Computed values

When InLiTi2 (space group I4/mmm) is calculated with DFT (r2SCAN), the ρ is 5.08 g cm⁻³, the energy relative to competing phases is 166 meV per atom, the cohesive energy is 3.40 eV per atom and the density of states at the Fermi energy is 0.81 per eV per atom.